Simulation summary

| compound | symmetry | case | theory | remark | result | measured |
|---|---|---|---|---|---|---|
| La2 Pt3 Zn3 | Amm2 | - | r²SCAN | - | D_calc 10.85 g/cm3; ⟨dNN⟩ 2.720 Å; lattice constant a 4.495 Å; lattice parameter b 5.959 Å; cell length c 12.10 Å; avg. 1NN shell distance (Zn site) 2.823 Å | - |
| R-phase BiFeO3 | - | - | HSE | - | lattice constant a 5.577 Å; cell length c 13.98 Å; D_calc 8.277 g/cm3; ⟨dNN⟩ 2.002 Å; minimum first-shell distance around Fe 1.944 Å; maximum distance from Fe to its first-shell neighbors 2.130 Å | a = 5.58, c = 13.9 Å (rhombohedrally distorted perovskite R3c), density = 8.31 g/cm³ (polycrystal, pycnometer) |
| Al1 As1 In1 N1 | Pmm2 | - | r²SCAN | without LO-TO splitting | top zone-centre optical mode 595 cm^-1 | - |
| C38H22 | P2_1/c | - | DD-RSH-CAM | - | calculated minimum direct energy gap 2.794 eV | - |
| Be1 Cd2 S1 Se2 | Cm | - | DD-RSH-CAM | - | calculated band-gap energy 2.73 eV | - |
| YNiSb | F-43m | -1.6% biaxial strain in the (001) plane | HSE | - | calculated minimum direct energy gap 1.523 eV | - |
| F3 Ni1 O1 | C2/m | -0.8% axial strain in the [010] direction | r²SCAN | - | maximum local spin moment 2.046 μ_B | - |
| Sr2SnI6 | R-3m | - | rev-vdW-DF2 | - | hole eff. mass (directional harmonic avg.) 2.221 m₀ | - |
| Ag1 Mg2 Sr1 | Cmcm | - | r²SCAN | doubtful: the k-mesh, or the interpolation on it, may be too coarse | density of electronic states g(E) within roughly 0.2 eV on either side of the Fermi level 0.507 states/eV per atom | - |
| As1 B8 P6 Sb1 | Amm2 | uniaxial strain ∥ [001]: -3.6%, transverse dimensions constant | TM | - | average electron effective mass 0.29 m₀ | - |
| TiIr | P4/mmm | -1.6% uniaxial strain along [110] | HSEsol | - | calculated band-gap energy 0.00 eV | unstrained TiIr (phase not stated): band gap = 0 eV (a metal, no gap) |
| Mo1 Pt7 | I4/mmm | - | EAM (force field) | without LO-TO splitting | top zone-centre optical mode 173 cm^-1 | - |
| Sc5Ir6Al | Immm | - | PET-OMat-S (machine-learned potential) | - | B0 170 GPa | - |
| Al1 In1 O8 W2 | P-3m1 | - | PBEsol0 | - | calculated band-gap energy 6.03 eV | - |
| Yb2O2S | P-3m1 | at 12 GPa | SG4 | 4f levels left out | hole eff. mass (directional harmonic avg.) 0.859 m₀ | - |
| AuAg2Se2 | C2/m | - | GGA-PBEsol | - | mean atomic volume 22.1 Å³ per atom | - |